DFT results

(Gd, Ta) co-doped rutile TiO2 with 1 Gd and 1 Ta on Ti sites in 8 formula units (most stable configuration found, cell and ions fully relaxed, Cm symmetry, ideal rutile axes (a ≤ b)) was studied in GGA-PBEsol (remark: the same calculation in PBEsol on the r2SCAN+rVV10 structure missed its lab check; its symmetry isn't settled), where its electronic dielectric constant along a equals 6.05, its electronic dielectric constant ε_∞ along b equals 6.05 and its optical permittivity ε_∞ along c equals 7.12.

Within ωB97M(2)//ωB97M-V, the gas-phase reaction Pb(OEt)4 → Pb(OH)(OEt)3 + C2H4 (remark: not checked against measurements) is found to have a single-step barrier height in enthalpy at 298 K of 241.5 kJ/mol.

the SiCl4 adsorbate on Rh(111) was studied in rev-vdW-DF2 (remark: this method missed its lab check), where its ΔE_ads (negative for stable adsorption) equals -0.55 eV and its energy of formation from HCl(g), SiH4(g) and H2(g) equals -3.70 eV.

Within r²SCAN, an O atom (bonded to 2 In and 1 Zn; 3.73 Å from the defect) at interstitial H (charge -1; as a hydroxyl; nearest metals Zn at 2.3 Å, Zn at 2.6 Å, Zn at 2.6 Å, In at 2.7 Å and Zn at 2.9 Å) in melt-quenched amorphous InGaZnO4 (quench rate 3 K/ps) (remark: such values missed their lab check; a learned potential made the glass; metals trap two of the electrons, and in HSE06 such forms are almost never as stable as charge +1; includes a lasting rearrangement of the glass) is found to have a C_Q(¹⁷O) of 4.74 MHz and an electric field gradient asymmetry parameter of 0.39.